r2SCAN on r2SCAN+rVV10 geometries run on clean C54 TiSi2(001) surface, surface Ti atom (bonded to 7 Si, and to Br of the adsorbate; level with the adsorbate-free surface's top heavy atom) beside adsorbed atomic Br, coverage 0.64 per nm² (remark: the thin slab distorts; the surface is metastable, as it has a lower form; includes a rearrangement of the slab; a bond of the surface opens) finished: Q_Bader of Ti (ground state) = 1.29 e, Bader charge of Ti with the core hole (hole charge included) = 0.89 e
DFT-r2SCAN run on rutile titanium dioxide, Re dopant on a Ti site (Re_Ti), charge +3, atom: Ti with 6 O at 1.88 to 2.10 Å, 3.7 Å from the defect finished: QTAIM atomic charge of Ti in the ground state = 2.34 e, Ti Bader charge variation ΔQ with respect to the perfect lattice = 0.00 e